Calculated properties

crystal & space group & system & theory & remark & result & measured \\
\hline
boron monophosphide & Imm2 & Va_B[0] defect, biaxially strained by -1.2% in the (110) plane, cell of 32 atoms & DFT-LDA & doubtful: the moment doesn't fit the electron count, so bands are partly filled on this k-mesh & net magnetic moment of the simulation cell (spin only) 1.514 μ_B; largest local magnetic moment (spin contribution) 0.141 μ_B & - \\
AuGa(1 0 0) surface & Pnma & 12.4 Å thick & DFT-LDA & - & workfunction 4.73 eV & - \\
Sn4Ge8Se3STe8 & P3m1 & - & PET-MAD-S 1.6 (machine-learned potential) & - & Debye temperature from elastic constants 203.6 K & - \\
InGa3P4 & P3m1 & - & HSE06@PBE & - & calculated bandgap 1.55 eV & - \\
SnSb2Te4 & R-3m & atomically thin sheet, 2-layer slab & rev-vdW-DF2 & - & calculated direct gap E_g,dir 0.381 eV & - \\
SnSi4Ge3C2 & Imm2 & - & PET-OMAD-S (machine-learned potential) & - & volume per atom 17.2 Å3/atom & - \\
TaW2(0 0 1) surface & Fmmm & 6.8 Å thick & PW91 & - & near-Fermi-level density of states (DOS, window half-width ≈ 0.2 eV) 0.934 states/eV per atom & - \\
NiAs-type magnesium telluride(10-10) surface & P63/mmc & 7.3 Å thick & DFT (PBE) & - & E_vac − E_VBM 5.64 eV & - \\
Ga2InP2As(0 1 0) surface & Imm2 & 18.0 Å thick & DFT (PBE) & doubtful: it includes the strain energy of another functional's geometry & E_surf 0.71 J m⁻² & - \\
InGaAl4N6 & Cm & C_N defect (site 1 of 6), substitution level 1/24 & DFT-LDA & - & net magnetic moment of the simulation cell (spin only) 1 μ_B; largest local magnetic moment (spin contribution) 0.510 μ_B & - \\
TaNbP2 & Imm2 & - & DFT (PBEsol) & - & near-Fermi-level density of states (DOS, window half-width ≈ 0.4 eV) 0.277 states/eV per atom & - \\
PtNi3 & Cmmm & Cu substituting for Ni (next to 8 Ni and 4 Pt), 4.17% Cu & DFT (PBEsol) & - & unit cell dimension a 5.099 angstrom; b lattice parameter 7.078 angstrom; unit-cell edge length c 2.612 angstrom; ⟨d⟩ from the doped site to its 12 NNs 2.567 angstrom; relative change in mean atomic volume 0.227 % & - \\
Cd3Mg3S4Se2 & P3m1 & - & DFT (PBEsol) & - & volume per atom 24.9 Å3/atom & - \\
GaAlAs2 & P3m1 & (11-20) surface, 4.0 Å film & DFT (PBEsol) & - & E_surf 0.60 J m⁻² & - \\
Ge3Si3N8 & P-6 & - & HSE06@PBE & - & calculated max. energy gap near E_F 4.367 eV; calculated gap between the highest occupied and lowest unoccupied levels 4.367 eV & - \\
CdMnTe2 & P-3m1 & - & DFT (PBE) & not the ground state; without LO-TO splitting & highest Γ-point phonon frequency 148 1/cm & - \\
rock-salt hafnium(III) nitride & - & - & DFT (PBEsol) & doubtful: it includes the strain energy of another functional's geometry & E_f -1.97 eV/atom & formation enthalpy = -369.3 kJ/mol (298 K) \\
As2Se3 & - & neutral Se vacancy (site 1 of 2) in a sheet, 30-atom cell & HSEsol & - & calculated max. energy gap near E_F 2.132 eV; calculated gap between the highest occupied and lowest unoccupied levels 2.132 eV & - \\
CdHgSSe & P3m1 & - & PET-OMAD-S (machine-learned potential) & - & volume per atom 26.7 Å3/atom & - \\
BiScSe2Te & R3m & sheet, 1 layer & PBE+D3(BJ) & - & E_f -0.79 eV/atom & - \\
yttrium sesquioxide(0 1 0) surface & Pbcn & 11.6 Å thick & rSCAN & - & E_vac − E_VBM 5.67 eV & - \\
LaScAl2O6(1 0 0) surface & Imm2 & 10.7 Å thick & DFT (PBE) & doubtful: the cells may differ in a second way, such as a distortion that only some of them made, so their differences needn't come from the stated change & E_vac − E_VBM 5.54 eV & - \\
Ge5C & I-4m2 & Al substituting for C, 1 in 5 & r2SCAN meta-GGA & - & ΔE_sub -2.86 eV & - \\
Pt3CuAl4 & R3 & In_Al defect (next to 1 Cu and 6 Pt), substitution level 1/16 & PET-MAD-S 1.6 (machine-learned potential) & - & ΔE_sub 1.54 eV & - \\
rock-salt scandium(III) nitride & Fm-3m & - & PET-OMat-S (machine-learned potential) & - & E_f -1.97 eV/atom & formation enthalpy = -1.474 eV/atom (single crystal, 298 K) \\
Mg5CdSe4S2 & Cm & - & r2SCAN meta-GGA & - & m_h* (harmonic average over directions) 0.634 m₀; mixing enthalpy with respect to Cmc21 Cd3Se2S and Cmc21 Mg3Se2S 3.985 meV atom⁻¹ & - \\
W2SSe3 & P3m1 & Sb_Se defect (site 2 of 3), substitution level 1/12 & DFT (PBE) & doubtful & net magnetic moment of the simulation cell (spin only) 0.272 μ_B; largest local magnetic moment (spin contribution) 0.056 μ_B & - \\
Cd4HgTe5 & R3m & - & Stillinger-Weber (force field) & without LO-TO splitting & highest Γ-point phonon frequency 203 1/cm & - \\
V6GaSi & Pm-3 & Ge_Si defect, substitution level 1/4 & DFT (PBE) & doubtful & near-Fermi-level density of states (DOS, window half-width ≈ 0.4 eV) 1.296 states/eV per atom; near-E_F spin polarization -7.71 %; net magnetic moment of the simulation cell (spin only) 4.607 μ_B & - \\
Ga4Al3Sb7 & Cm & - & DFT (PBEsol) & - & unit cell dimension a 7.519 angstrom; b lattice parameter 4.341 angstrom; unit-cell edge length c 24.91 angstrom & - \\
PtCu5(0 1 0) surface & Cmmm & 16.1 Å thick & r2SCAN meta-GGA & - & E_surf 1.78 J m⁻² & - \\
Ru3Rh & Pmmn & - & DFT (PBE) & - & near-Fermi-level density of states (DOS, window half-width ≈ 0.2 eV) 1.013 states/eV per atom & - \\